| Formula | Symmetry | Theory | Density of states within about 0.2 eV of the Fermi level [states/eV per atom] |
|---|---|---|---|
| Hf4TlGaN2 | #187 | SCAN | 0.299 |